{"formula": "zincblende gallium(III) arsenide", "sg": "#216", "case": "pair made of a substitutional O impurity at the As site and a Ga vacancy defect (O_As–Vac_Ga), charge 0, spin 1, about Cs symmetry, nucleus: As with 3 Ga at 2.44 to 2.47 Å, 3.61 Å from the atom with the most spin", "xc": "PBEsol on HSE06 geometries", "arsenic-75 quadrupolar coupling constant CQ [MHz]": 36.9, "Voronoi spin population of the atom [electrons]": 0.217}